Simulation summary

Q: What does PBEsol give for Au2Rb2S3Se (space group Amm2)?
A: The bulk modulus B0 is 25 GPa.

Task: estimate the PET-OMat-S (machine-learned potential) result for AgAl6Ca (space group P4/mmm).
Answer: bulk modulus B0 63 GPa

Q: What does SevenNet-0 (machine-learned potential) give for FeMn3Rh2 (space group P4/mmm)?
A: The bulk modulus B0 is 210 GPa.

Q: What does PBEsol give for AlLiSe2 (space group P-3m1)?
A: The bulk modulus B0 is 54 GPa.